{"formula": "ZnSb3O8", "sg": "Immm", "xc": "r2SCAN meta-GGA", "shear modulus of elasticity [GPa]": 79, "elastic modulus (E) [GPa]": 207}
{"formula": "NbMo2Ge2", "sg": "P4/mbm", "xc": "r2SCAN meta-GGA", "shear modulus of elasticity [GPa]": 65, "elastic modulus (E) [GPa]": 176}
{"formula": "Be6As2Se3", "sg": "I-4m2", "xc": "r2SCAN+rVV10", "shear modulus of elasticity [GPa]": 61, "elastic modulus (E) [GPa]": 148}
{"formula": "MgHg3Se4", "sg": "P-43m", "xc": "r2SCAN+rVV10", "shear modulus of elasticity [GPa]": 13, "elastic modulus (E) [GPa]": 37}
{"formula": "LuCu6Ta7O22", "sg": "P-1", "xc": "r2SCAN+U", "shear modulus of elasticity [GPa]": 48, "elastic modulus (E) [GPa]": 134}
{"formula": "LaLuO3", "sg": "Pnma", "xc": "r2SCAN meta-GGA", "shear modulus of elasticity [GPa]": 75, "elastic modulus (E) [GPa]": 193}
{"formula": "HfTiN2", "sg": "Fd-3m", "xc": "r2SCAN meta-GGA", "shear modulus of elasticity [GPa]": 177, "elastic modulus (E) [GPa]": 437}
{"formula": "Rb2SnTe4", "sg": "Pnma", "xc": "r2SCAN meta-GGA", "shear modulus of elasticity [GPa]": 9, "elastic modulus (E) [GPa]": 21}
{"formula": "Li3LaBi2Te2O12", "sg": "I41/acd", "xc": "r2SCAN meta-GGA", "shear modulus of elasticity [GPa]": 50, "elastic modulus (E) [GPa]": 130}
{"formula": "Os8Al4Ge3Si6", "sg": "C2/c", "xc": "r2SCAN meta-GGA", "shear modulus of elasticity [GPa]": 120, "elastic modulus (E) [GPa]": 304}
{"formula": "HfNbO4", "sg": "Cmmm", "xc": "r2SCAN+rVV10", "shear modulus of elasticity [GPa]": 88, "elastic modulus (E) [GPa]": 235}
{"formula": "Pt13V8O42", "sg": "C2/m", "xc": "r2SCAN+U", "shear modulus of elasticity [GPa]": 69, "elastic modulus (E) [GPa]": 185}
{"formula": "Ti4TaN5", "sg": "R3m", "xc": "r2SCAN meta-GGA", "shear modulus of elasticity [GPa]": 208, "elastic modulus (E) [GPa]": 509}
{"formula": "NaLaScTaO6", "sg": "Pc", "xc": "DFT-LDA", "shear modulus of elasticity [GPa]": 85, "elastic modulus (E) [GPa]": 218}
{"formula": "Li5MgPd3GeSb2", "sg": "Imm2", "xc": "r2SCAN+rVV10", "shear modulus of elasticity [GPa]": 36, "elastic modulus (E) [GPa]": 94}
{"formula": "Cd2Ge2As3P", "sg": "C2", "xc": "r2SCAN+rVV10", "shear modulus of elasticity [GPa]": 33, "elastic modulus (E) [GPa]": 84}
{"formula": "Ag2AuGe5P6", "sg": "I-42m", "xc": "r2SCAN+rVV10", "shear modulus of elasticity [GPa]": 43, "elastic modulus (E) [GPa]": 109}
{"formula": "ZnH2", "sg": "P42/mnm", "xc": "r2SCAN meta-GGA", "shear modulus of elasticity [GPa]": 39, "elastic modulus (E) [GPa]": 101}
{"formula": "WO3", "sg": "P3", "xc": "r2SCAN meta-GGA", "shear modulus of elasticity [GPa]": 49, "elastic modulus (E) [GPa]": 115}
{"formula": "Cs2Cd4ZnSnSe8", "sg": "C2/c", "xc": "r2SCAN+rVV10", "shear modulus of elasticity [GPa]": 11, "elastic modulus (E) [GPa]": 30}
{"formula": "Yb2GaSi", "sg": "Amm2", "xc": "DFT (PBEsol)", "shear modulus of elasticity [GPa]": 40, "elastic modulus (E) [GPa]": 97}
{"formula": "Cs8Zn3BeTi4O16", "sg": "C2", "xc": "r2SCAN meta-GGA", "shear modulus of elasticity [GPa]": 24, "elastic modulus (E) [GPa]": 64}
{"formula": "LiMnN2", "sg": "I-42d", "xc": "r2SCAN meta-GGA", "shear modulus of elasticity [GPa]": 51, "elastic modulus (E) [GPa]": 131}
{"formula": "Ba3Bi4", "sg": "P213", "xc": "r2SCAN+rVV10", "shear modulus of elasticity [GPa]": 12, "elastic modulus (E) [GPa]": 32}
{"formula": "Ba4AgAs", "sg": "R-3m", "xc": "r2SCAN+rVV10", "shear modulus of elasticity [GPa]": 6, "elastic modulus (E) [GPa]": 16}
{"formula": "VO(BO3)", "sg": "R3m", "xc": "r2SCAN+U", "shear modulus of elasticity [GPa]": 14, "elastic modulus (E) [GPa]": 36}
{"formula": "Sr3PbHf4Ge4O20", "sg": "P2", "xc": "r2SCAN meta-GGA", "shear modulus of elasticity [GPa]": 46, "elastic modulus (E) [GPa]": 121}
{"formula": "TaFe2Ru9Ga2Al4", "sg": "C2/m", "xc": "r2SCAN meta-GGA", "shear modulus of elasticity [GPa]": 124, "elastic modulus (E) [GPa]": 315}
{"formula": "SnReO3", "sg": "R-3", "xc": "r2SCAN+rVV10", "shear modulus of elasticity [GPa]": 44, "elastic modulus (E) [GPa]": 103}
{"formula": "Mg17HgSi9", "sg": "R3", "xc": "r2SCAN meta-GGA", "shear modulus of elasticity [GPa]": 49, "elastic modulus (E) [GPa]": 115}
{"formula": "Gd3BiO3", "sg": "C2/m", "xc": "r2SCAN meta-GGA", "shear modulus of elasticity [GPa]": 44, "elastic modulus (E) [GPa]": 114}
{"formula": "Ti6Os5Cd", "sg": "P4/mmm", "xc": "DFT (PBEsol)", "shear modulus of elasticity [GPa]": 114, "elastic modulus (E) [GPa]": 291}